Simulation summary

1. TaRhNi2 in Amm2, neutral C interstitial, 32-atom cell, from the pure elements: AM05 (remark: doubtful: it includes the strain energy of another functional's geometry) energy of formation 1.44 eV
2. Ti5Cu3 in P4/mmm, neutral Ti-on-Cu antisite (site 2 of 2), 32-atom cell, Cu-rich: DFT-PBEsol energy of formation 0.80 eV
3. TiTe in P4/nmm, neutral Te vacancy, 32-atom cell, Ti-rich: PET-MAD-S 1.6 (machine-learned potential) (remark: doubtful: it includes the strain energy of another functional's geometry) energy of formation 1.11 eV
4. Ni3Rh3Nb2 in Pmmm, neutral O_i, 32-atom cell, from the pure elements: r2SCAN+rVV10 energy of formation 2.75 eV
5. SrMg6Zn4 in P-6m2, neutral Mg vacancy (11-fold site), 33-atom cell, from the pure elements: DFT-PBEsol energy of formation 1.31 eV
6. Al2Ga5As6Sb in R3m, neutral V_Ga (site 4 of 5), 42-atom cell, from the pure elements: DFT-r2SCAN energy of formation 3.53 eV
7. IrV11 in C2/m, neutral Vac_V (site 1 of 5), 24-atom cell, V-rich: DFT-HSE06 (remark: doubtful: it includes the strain energy of another functional's geometry) energy of formation 2.87 eV
8. ordered Hf1.5Zr1.5C2N in P-3m1, neutral V_Hf (next to 6 C), 36-atom cell, from the pure elements: OFR2 (remark: doubtful: it includes the strain energy of another functional's geometry) energy of formation 8.16 eV
9. InGa3Al4P8 in R3m, neutral Ga-on-Al antisite (site 2 of 4), 48-atom cell, from the pure elements: r2SCAN+rVV10 energy of formation 0.44 eV
10. NbFeF6 in Fm-3m, neutral V_Fe, 32-atom cell, from the pure elements: MS-B86bl (remark: doubtful: it includes the strain energy of another functional's geometry) energy of formation -1.53 eV
11. MoSi in P4/nmm, neutral Si_Mo, 32-atom cell, Mo-rich: MACE-MPA-0 (machine-learned potential) energy of formation 3.08 eV
12. YbBa2B2O6Cl in P21/m, neutral V_B (site 1 of 2), 48-atom cell, from the pure elements: DFT-r2SCAN (remark: doubtful) energy of formation 9.75 eV
13. InAl5 in P4/mmm, neutral Al vacancy (site 3 of 3), 54-atom cell, In-rich: SevenNet-l3i5 (machine-learned potential) energy of formation 0.30 eV
14. Ir4MgSr2Ge3 in P-4m2, neutral H_i, 30-atom cell, from the pure elements: DFT-HSE06 (remark: doubtful: it includes the strain energy of another functional's geometry) energy of formation -0.04 eV
15. ordered HgSn0.5Ge0.5As2 in I-4, neutral V_Ge, 32-atom cell, from the pure elements: DFT-PBEsol energy of formation 1.64 eV
16. Rh2MoZr3 in P4/mmm, neutral Mo_Zr (8-fold site), 24-atom cell, from the pure elements: DFT-HSE06 (remark: doubtful: it includes the strain energy of another functional's geometry) energy of formation 3.32 eV
17. ordered Mg0.5Cd0.5Se0.25Te0.75 in C2, neutral Mg_Cd (next to 4 Te), 32-atom cell, from the pure elements: DFT-PBEsol energy of formation -0.90 eV
18. AlGaBP3 in P3m1, neutral B_P (site 2 of 6), 48-atom cell, from the pure elements: DFT (LDA) (remark: doubtful: it includes the strain energy of another functional's geometry) energy of formation 3.03 eV
19. Al3GaIn2Sb6 in P-4m2, neutral V_Sb (site 1 of 3), 24-atom cell, from the pure elements: WC (remark: doubtful: it includes the strain energy of another functional's geometry) energy of formation 2.52 eV
20. AgCa2 in Pnma, neutral Ca_Ag, 24-atom cell, Ca-rich: DFT-HSE06 (remark: doubtful: it includes the strain energy of another functional's geometry) energy of formation 1.20 eV
21. Ba2CaMg3 in P4/mmm, neutral B interstitial, 24-atom cell, from the pure elements: DFT-HSE06 (remark: doubtful: it includes the strain energy of another functional's geometry) energy of formation 1.78 eV
22. GaIn2BP4 in Pm, neutral V_P (site 1 of 4), 32-atom cell, from the pure elements: r2SCAN+D4 energy of formation 0.80 eV
23. CrTi3HfC5 in R3m, neutral V_Hf, 40-atom cell, from the pure elements: DFT-PBEsol energy of formation 8.48 eV
24. W2Ta5Ti5 in C2/m, neutral W_Ta (site 3 of 3), 36-atom cell, from the pure elements: vdW-DF3-opt1 (remark: doubtful: it includes the strain energy of another functional's geometry) energy of formation -0.19 eV
25. calcium carbonate (CaCO3) in P-1, neutral C_i, 30-atom cell, from the pure elements: DFT-HSE06 (remark: doubtful: it includes the strain energy of another functional's geometry) energy of formation 4.31 eV
26. Al2La6O in Fm-3m, neutral La_i, 36-atom cell, from the pure elements: MACE-MPA-0 (machine-learned potential) energy of formation 1.45 eV
27. SnCuPd2 in P4/mmm, neutral Sn_Cu, 32-atom cell, from the pure elements: DFT-PBEsol energy of formation 0.96 eV
28. ordered ZnS0.5Se0.5 in Pmc21, neutral V_Zn (site 1 of 4), 32-atom cell, from the pure elements: PBEsol+D3(BJ) (remark: doubtful: it includes the strain energy of another functional's geometry) energy of formation 3.27 eV
29. ordered InAs0.2Sb0.8 in Cm, neutral In_Sb (site 3 of 4), 30-atom cell, from the pure elements: DFT-PBEsol (remark: doubtful) energy of formation 1.30 eV
30. TaCu2KSe4 in Pm, neutral Cu_Ta, 32-atom cell, from the pure elements: DFT-PBEsol (remark: doubtful: it relaxed to a cell whose proportions differ from the given one's by over 8%) energy of formation 4.22 eV
31. Hf4C3O in Cmmm, neutral V_C (site 1 of 2), 32-atom cell, from the pure elements: DFT-r2SCAN energy of formation 3.42 eV
32. Zn7Se6Te in Imm2, neutral V_Se (site 1 of 3), 28-atom cell, from the pure elements: MACE-MPA-0 (machine-learned potential) energy of formation 3.47 eV